PET-OMat-S (machine-learned potential) gives Cd2SSe [I4_1/amd] a V/N of 22.3 A^3/atom.
r2SCAN+rVV10 predicts that neutral cadmium on the zinc site (Cd_Zn) (site 1 of 4) in Zn4Cd3O7 [Cm] (28 atoms per supercell, pure elements as reference) has a formation energy of 1.09 eV.
HSE03 gives neutral scandium on the copper site (Sc_Cu) in CuNi4Sc [F-43m] (24 atoms per supercell) a near-Fermi-level density of states (DOS, window half-width ≈ 0.4 eV) of 0.572 states/eV per atom.
r2SCAN meta-GGA gives a tungsten-on-tantalum substitution (W_Ta) (site 2 of 3) in NbTa6N7 [Pm] (1 out of 12) an a of 5.080 Å, a lattice constant b of 2.877 Å, a c of 10.59 Å, an average distance from the impurity site to the 6 nearest atoms of 2.202 Å and a ΔV_atom/V_atom of -0.500 %.
AM05 predicts that neutral hafnium on the titanium site (Hf_Ti) in Ti2Hf2CN3 [P4/mmm] (32 atoms per supercell) has a near-Fermi-level density of states (DOS, window half-width ≈ 0.4 eV) of 0.344 states/eV per atom.
DFT (PBEsol) gives a neutral titanium vacancy (V_Ti) (site 1 of 2) in trititanium aluminide (Ti3Al) [I4/mmm] (36 atoms per supercell) a near-Fermi-level density of states (DOS, window half-width ≈ 0.4 eV) of 1.113 states/eV per atom.
DFT (PBEsol) gives the (11-20) surface of IrCo4Ni3 [P3m1] (6.3 Å film) a ⟨dNN⟩ of 2.372 Å, a vertical distance between the film's topmost and bottommost nuclei of 5.119 Å and a shortest interatomic distance of 2.302 Å.
r2SCAN+D4 predicts that a (010) slab of Zn3Hg2Se4Te [R3m] (4.2 Å thick) has an EA of 3.79 eV.
r2SCAN meta-GGA gives the (110) surface of Co3Pt2Ni4 [C2/m] (9.7 Å film) a near-Fermi-level density of states (DOS, window half-width ≈ 0.2 eV) of 0.907 states/eV per atom, a spin polarization near the Fermi level of -70.73 % and a largest on-site spin moment of 2.158 μB.
HSE06 hybrid DFT predicts that a neutral indium vacancy (V_In) (site 1 of 4) in Ga2In4P3Sb3 [P1] (36 atoms per supercell, pure elements as reference) (remark: doubtful: it includes the strain energy of another functional's geometry) has a formation energy of 2.94 eV.
r2SCAN meta-GGA predicts that a neutral palladium vacancy (V_Pd) (14-fold site) in ZnPd4Ti2Mg [R-3m] (32 atoms per supercell, pure elements as reference) has a formation energy of 1.77 eV.
r2SCAN meta-GGA gives a neutral sodium vacancy (V_Na) in NiNaSO4F [C2/c] (32 atoms per supercell) (remark: not the ground state) an average outward displacement of the defect's nearest neighbors of 0.050 Å and a largest host-atom relaxation distance of 0.077 Å.
DFT (PBEsol) gives GaBSi4P2 [I-4] a bulk modulus B0 of 101 GPa.
r2SCAN meta-GGA predicts that an antimony-on-tellurium substitution (Sb_Te) in dipotassium ditelluride (KTe) [P6_3/mmc] (1 out of 16) has an a of 5.613 Å, a c of 12.38 Å, an average distance from the impurity site to its closest neighbour of 2.791 Å and a ΔV_atom/V_atom of 0.252 %.
EAM (force field) predicts that a (100) slab of Ni2CoTa [I-4m2] (5.4 Å thick) has a specific surface energy of 2.15 J m⁻².
DFT (PBEsol) gives a neutral germanium vacancy (V_Ge) in Pt4SrGe2 [P4_2/mnm] (28 atoms per supercell) a near-Fermi-level density of states (DOS, window half-width ≈ 0.4 eV) of 0.401 states/eV per atom.
DFT (PBEsol) gives a neutral silicon vacancy (V_Si) (site 3 of 7) in Si7Ge4Sn3 [Cm] (42 atoms per supercell, pure elements as reference) (remark: doubtful) a formation energy of 1.29 eV.
PET-OMat-S (machine-learned potential) gives SrCu4Ga4 [I4/m] a V/N of 18.2 A^3/atom.
DFT (PBEsol) gives a phosphorus-on-carbon substitution (P_C) (next to 3 Mo and 3 Ti) in Mo3Ti5C2N2 [C2] (1 out of 6) a substitution energy of 1.70 eV.
r2SCAN meta-GGA gives ZnHg3CdTe5 [R3m] a V/N of 34.0 A^3/atom.
r2SCAN meta-GGA gives PdCs2H6 [Fm-3m] a heat of formation of -0.29 eV/atom.
M06-SX predicts that a lead-on-silicon substitution (Pb_Si) in indium pyrosilicate (In2Si2O7) [Fd-3m] (1 out of 8) has a calculated maximum bandgap in the neighbourhood of the Fermi energy of 3.755 eV and a calculated energy gap between occupied and unoccupied states of 3.755 eV.
PET-OMAD-S (machine-learned potential) predicts that an antimony-on-tin substitution (Sb_Sn) in tin monocarbide (SnC) [R-3m] (1 out of 14) has a substitution energy of 0.75 eV.
rev-vdW-DF2 gives SnSTe [P21/c] a median photon energy hν for optical transitions of 2.857 eV.
HSE06 hybrid DFT gives AlIrSc2 [P4/mmm] (remark: doubtful: it includes the strain energy of another functional's geometry) a heat of formation of -0.89 eV/atom.
DFT (PBEsol) gives neutral barium on the arsenic site (Ba_As) in Ba2As [Fm-3m] (24-atom supercell, As-rich conditions) a formation energy of 6.29 eV.
DFT-LDA predicts that NbTaRb6Se6Te2 [Cm] has a me* of 1.01 m0.
DFT (PBEsol) gives a (10-10) slab of Mn3Hf2Ge [P6_3/mmc] (4.3 Å thick) a vacuum work function of 3.98 eV.
SCAN+rVV10 predicts that an antimony-on-titanium substitution (Sb_Ti) (site 2 of 3) in Ti3HfO8 [Cm] (1 out of 9) has a calculated maximum bandgap in the neighbourhood of the Fermi energy of 2.973 eV and a calculated energy gap between occupied and unoccupied states of 0.000 eV.
DFT (PBEsol) gives Sn3Si11C2 [P3m1] a C33 of 207.0 GPa, a C44 of 40.88 GPa, an isotropic Poisson ratio (VRH) of 0.285 and a Vickers hardness (empirical model) of 6.673 GPa.
DFT (PBEsol) predicts that MgCdZnTe3 [C2] has a bulk modulus B0 of 42 GPa.
DFT-LDA predicts that a lead-on-tantalum substitution (Pb_Ta) (site 3 of 3) in W3Ta5 [P4/mmm] (1 out of 20) has a near-Fermi-level density of states (DOS, window half-width ≈ 0.4 eV) of 0.857 states/eV per atom.